Simulation summary

[transition-state theory on ωB97M-V//r2SCAN+rVV10] amorphous Si₃N₄, surface groups: 4.3 NH₂/nm² + 4.3 NH/nm², pyrrole adsorbed, 1.16 nm² surface unit cell (remark: not checked against measurements; one patch of a glass that a learned potential made; the slab has a lower form): Arrhenius activation energy of molecular desorption at 250 °C = 0.70 eV, log10 k_des (k_des in s⁻¹) for desorption of the intact molecule at 150 °C = 7.9, log10 k_des (k_des in s⁻¹) for desorption of the intact molecule at 250 °C = 9.5, log10 k_des (k_des in s⁻¹) for desorption of the intact molecule at 350 °C = 10.5, log10 k_des (k_des in s⁻¹) for desorption of the intact molecule at 450 °C = 11.3
[transition-state theory on HSE06-D3(BJ)//r2SCAN+rVV10] amorphous SiO2 with 4.1 OH per nm², MoO2Br2 adsorbed on a full inhibitor layer of acetic acid (bound by AcOH + OH* → C2H3O2* + H2O; 3.4 per nm²), 1.45 nm² cell (remark: not checked against measurements; one patch of a glass that a learned potential made; the slab has a lower form; with estimated vibrations): Arrhenius activation energy of molecular desorption at 400 °C = 0.92 eV, log10 k_des (k_des in s⁻¹) for desorption of the intact molecule at 250 °C = 9.0, log10 k_des (k_des in s⁻¹) for desorption of the intact molecule at 400 °C = 11.0, log10 k_des (k_des in s⁻¹) for desorption of the intact molecule at 550 °C = 12.3
[transition-state theory on r2SCAN+rVV10] amorphous Al₂O₃ surface bearing 7.2 OH groups per nm², MoO2Cl2 adsorbed on a full inhibitor layer of bis(dimethylamino)dimethylsilane (bound by SiMe2(NMe2)2 + H* → SiC4H12N* + C2H7N; 1.8 per nm²), less one molecule per cell,, 1.11 nm² surface unit cell (remark: not checked against measurements; one patch of a glass that a learned potential made; the slab has a lower form; with estimated vibrations): Arrhenius activation energy of molecular desorption at 400 °C = 1.42 eV, log10(A_des / s⁻¹) for molecular desorption at 400 °C = 17.7, log10 k_des (k_des in s⁻¹) for desorption of the intact molecule at 250 °C = 4.0, log10 k_des (k_des in s⁻¹) for desorption of the intact molecule at 400 °C = 7.1, log10 k_des (k_des in s⁻¹) for desorption of the intact molecule at 550 °C = 9.0
[transition-state theory on rev-vdW-DF2//r2SCAN+rVV10] clean (0001) facet of Ru, RuO4 adsorbed on a full inhibitor layer of isopropanol (bound by iPrOH → C3H7O* + ½ H2; 3.8 per nm²), less one molecule per cell,, 1.57 nm² surface unit cell (remark: not checked against measurements; with estimated vibrations): Arrhenius activation energy of molecular desorption at 250 °C = 4.08 eV, log10 k_des (k_des in s⁻¹) for desorption of the intact molecule at 150 °C = -30.9, log10 k_des (k_des in s⁻¹) for desorption of the intact molecule at 250 °C = -21.5, log10 k_des (k_des in s⁻¹) for desorption of the intact molecule at 350 °C = -15.3
[transition-state theory on rev-vdW-DF2//r2SCAN+rVV10] clean (110) facet of W, MoO2Cl2 adsorbed on a full inhibitor layer of butanal (bound by butanal → C4H7O* + ½ H2; 4.0 per nm²), less one molecule per cell,, 1.48 nm² surface unit cell (remark: not checked against measurements; with estimated vibrations): Arrhenius activation energy of molecular desorption at 400 °C = 3.54 eV, log10 k_des (k_des in s⁻¹) for desorption of the intact molecule at 250 °C = -16.1, log10 k_des (k_des in s⁻¹) for desorption of the intact molecule at 400 °C = -8.5, log10 k_des (k_des in s⁻¹) for desorption of the intact molecule at 550 °C = -3.7